Computed values

Compound & Symmetry & System & Method & Remark & Result \\
\hline
Ca3Ga4Al2 & C2/m & (010) surface, 4.4 Å film & HSE06 hybrid DFT & doubtful: it includes the strain energy of another functional's geometry & surface energy per unit area 0.91 J m-2 \\
CdMgHgZnS4 & C2 & - & r2SCAN meta-GGA & - & mean bond length at the Mg site for 4-fold coordination 2.454 Å \\
SrPtGa3 & Cmcm, No. 63 & (100) facet, 6.3 Å slab & r2SCAN meta-GGA & - & work function φ 4.01 eV \\
Nb3MnSe6 & P6322, No. 182 & Ti substitutional on Nb (site 2 of 2), 1 out of 12 & HSE06 hybrid DFT & - & DOS within ~0.4 eV of E_F 0.290 states/eV per atom; net spin magnetization integrated over the cell 15.87 μB; largest atomic spin magnetic moment 4.304 μB \\
In2Al2N3As & Pm & neutral Al vacancy (site 3 of 4), 32-atom cell, from the pure elements & MACE-MPA-0 (machine-learned potential) & - & ΔE_f 6.21 eV \\
ordered Ba0.5Ca0.5Al2Se2Te2 & C222, No. 21 & - & B1WC & doubtful: it includes the strain energy of another functional's geometry & alloy formation enthalpy from the Cccm parent compounds BaAl2Se2Te2 and CaAl2Se2Te2 0.540 meV/atom \\
ordered Hf0.5Ti0.25Zr0.25O2 & I-4, No. 82 & - & MACE-MPA-0 (machine-learned potential) & - & average volume per atom 11.2 Å³/atom \\
CaCl2 & P42/mnm & - & r2SCAN meta-GGA & - & a 6.404 Å; unit cell dimension c 4.166 Å \\
Pt2NiCu3 & C2/m, No. 12 & (110) facet, 10.1 Å slab & DFT-LDA & - & work function φ 5.12 eV \\
Ba2PtPd & P21/m, No. 11 & (010) facet, 6.9 Å slab & DFT-LDA & - & conduction band minimum below the vacuum level 2.21 eV \\
Mn5Co6Si & Immm & neutral O interstitial, 24-atom cell, from the pure elements & r2SCAN meta-GGA & - & ΔE_f 0.19 eV \\
Mg5Au3 & I4/mcm, No. 140 & (101) facet, 11.9 Å slab & PET-OMat-S (machine-learned potential) & - & surface energy per unit area 0.80 J m-2 \\